Molybdenum-site cadmium (Cd_Mo) in trimolybdenum silicide (Mo₃Si) (Pm3̄n, cubic) was studied in DFT (r2SCAN), where its Bader charge on Cd equals 0.06 e, its local magnetic moment on Cd equals 0 Bohr magnetons, its relaxation volume equals 5.4 Å^3, its nearest Cd–Mo separation equals 2.55 angstrom and its nearest Cd–Si separation equals 2.76 angstrom.
Vacancy-mediated migration of cadmium in Nb₄N₃ (I4/mmm, tetragonal) (substitutional on the Nb site, paired with V_Nb) was studied in DFT (r2SCAN), where its Bader charge of Cd in the lowest-energy configuration equals 0.39 e, its magnetic moment of Cd in the lowest-energy state equals 0 Bohr magnetons, its defect-induced volume change upon relaxation, lowest-energy state equals 1.0 Å^3, its shortest Cd–N interatomic distance in the most stable configuration equals 2.35 angstrom and its shortest Cd–Nb interatomic distance in the most stable configuration equals 2.83 angstrom.